First-principles data

HBr on the (100)-(2×1) face of diamond with one H per dimer atom, molecular adsorption, coverage 0.99 nm⁻² | r2SCAN+rVV10 | surface distortion energy: 0.00 eV | ΔE_def of the adsorbate: 0.00 eV | adsorbate-surface interaction energy relative to the deformed fragments: -0.18 eV | non-local van der Waals contribution to the adsorption energy: -0.11 eV | ZPE change on adsorption: 0.01 eV | largest harmonic wavenumber of the adsorbed species: 2584 1/cm